formula & symmetry & method & result \\
\hline
Sr$_3$Mg$_2$As$_4$ & C2/m & PET-OMat-S (machine-learned potential) & shear modulus (Hill average) 26.24 GPa; Young's modulus (Hill average) 64.89 GPa; highest zone-centre vibration of the computed cell 272.2 cm⁻¹; Poisson's ratio (Hill average) 0.236; longitudinal speed of sound in a polycrystal 4.265 km/s; transverse speed of sound in a polycrystal 2.506 km/s \\
MgYGaO4 & Imma & DFT (PBEsol) & shear modulus (Hill average) 73.86 GPa; Young's modulus (Hill average) 191.0 GPa; Poisson's ratio (Hill average) 0.293; longitudinal speed of sound in a polycrystal 7.188 km/s; transverse speed of sound in a polycrystal 3.889 km/s \\
CdHg5Te6 & P31m & SevenNet-l3i5 (machine-learned potential) & shear modulus (Hill average) 11.43 GPa; Young's modulus (Hill average) 30.79 GPa; highest zone-centre vibration of the computed cell 133.1 cm⁻¹; energy of mixing from CdTe and HgTe in the P63mc structure 1.866 meV/atom; Poisson's ratio (Hill average) 0.347; longitudinal speed of sound in a polycrystal 2.634 km/s \\
CdPb$_3$S$_3$Se & R3m & PET-MAD-S 1.6 (machine-learned potential) & shear modulus (Hill average) 21.65 GPa; Young's modulus (Hill average) 57.79 GPa; elastic constant C11 80.01 GPa; elastic constant C12 47.64 GPa; elastic constant C13 45.84 GPa; elastic constant C33 86.42 GPa \\
Ba$_2$Pt$_2$ZnCd & C2/m & PET-MAD-S 1.6 (machine-learned potential) & shear modulus (Hill average) 17.86 GPa; Young's modulus (Hill average) 48.17 GPa; highest zone-centre vibration of the computed cell 181.2 cm⁻¹; energy of mixing from BaPtZn and BaPtCd in the P63/mmc structure -1.644 meV/atom; Poisson's ratio (Hill average) 0.349; longitudinal speed of sound in a polycrystal 2.997 km/s \\
Hf$_2$Sn$_2$Se$_3$S$_5$ & Cm & PET-OMat-S+D3(BJ) (machine-learned potential) & shear modulus (Hill average) 21.94 GPa; Young's modulus (Hill average) 55.19 GPa; highest zone-centre vibration of the computed cell 328.1 cm⁻¹; energy of mixing from HfSnS4 and HfSnSe4 in the P3m1 structure -5.200 meV/atom; Poisson's ratio (Hill average) 0.258 \\
V3Mn6Al2Ga & Immm & SevenNet-0 (machine-learned potential) & shear modulus (Hill average) 33.00 GPa; Young's modulus (Hill average) 92.74 GPa; highest zone-centre vibration of the computed cell 330.3 cm⁻¹; energy of mixing from VMn2Ga and VMn2Al in the Fm-3m structure -6.474 meV/atom; Poisson's ratio (Hill average) 0.405; longitudinal speed of sound in a polycrystal 5.513 km/s \\
MgSnN$_2$ & I$\bar{4}$2d & PET-OMAD-S (machine-learned potential) & shear modulus (Hill average) 58.79 GPa; Young's modulus (Hill average) 152.6 GPa; elastic constant C11 168.2 GPa; elastic constant C12 99.36 GPa; elastic constant C13 105.8 GPa; elastic constant C33 173.9 GPa \\
TiNb$_2$Ir$_9$ & P$\bar{3}$m1 & PET-OMAD-S (machine-learned potential) & shear modulus (Hill average) 188.1 GPa; Young's modulus (Hill average) 465.3 GPa; highest zone-centre vibration of the computed cell 234.5 cm⁻¹; energy of mixing from TiIr3 and NbIr3 in the Pm-3m structure -7.457 meV/atom; Poisson's ratio (Hill average) 0.236; longitudinal speed of sound in a polycrystal 5.383 km/s \\
LiAgAl$_2$Se$_4$ & I$\bar{4}$ & DFT (LDA) & shear modulus (Hill average) 17.43 GPa; Young's modulus (Hill average) 47.11 GPa; elastic constant C11 69.23 GPa; elastic constant C12 43.36 GPa; elastic constant C13 46.37 GPa \\
Ag2SnSTeSe & Cc, no. 9 & optPBE-vdW & shear modulus (Hill average) 10.22 GPa; Young's modulus (Hill average) 28.18 GPa; highest zone-centre vibration of the computed cell 260.9 cm⁻¹; energy of mixing from Ag2SnSSe2 and Ag2SnSTe2 in the Cmc21 structure 1.230 meV/atom; Poisson's ratio (Hill average) 0.379; longitudinal speed of sound in a polycrystal 3.127 km/s \\
Rb$_2$H$_2$S & C2/c & DFT (PBEsol) & shear modulus (Hill average) 7.80 GPa; Young's modulus (Hill average) 20.46 GPa; Poisson's ratio (Hill average) 0.311; longitudinal speed of sound in a polycrystal 3.074 km/s; transverse speed of sound in a polycrystal 1.610 km/s \\
In$_3$P$_2$As & P6$_3$mc & DFT (PBEsol) & shear modulus (Hill average) 29.76 GPa; Young's modulus (Hill average) 77.10 GPa; elastic constant C11 105.9 GPa; elastic constant C12 46.21 GPa; elastic constant C13 34.26 GPa \\
Ga$_5$Al$_3$Sb$_2$As$_6$ & Amm2 & PET-OMAD-S (machine-learned potential) & shear modulus (Hill average) 34.84 GPa; Young's modulus (Hill average) 87.68 GPa; highest zone-centre vibration of the computed cell 355.8 cm⁻¹; energy of mixing from Ga5Al3Sb8 and Ga5Al3As8 in the Amm2 structure 10.57 meV/atom; Poisson's ratio (Hill average) 0.258; Vickers hardness (empirical estimate) 5.260 GPa \\
ZrTiSe$_4$Br$_4$ & C2 & MACE-MPA-0+D3(BJ) (machine-learned potential) & shear modulus (Hill average) 17.41 GPa; Young's modulus (Hill average) 42.70 GPa; Poisson's ratio (Hill average) 0.227 \\
HfAgGa & P$\bar{6}$m2 & SevenNet-0 (machine-learned potential) & shear modulus (Hill average) 28.46 GPa; Young's modulus (Hill average) 78.54 GPa; elastic constant C11 159.5 GPa; elastic constant C12 106.4 GPa; elastic constant C13 86.28 GPa; elastic constant C33 123.4 GPa \\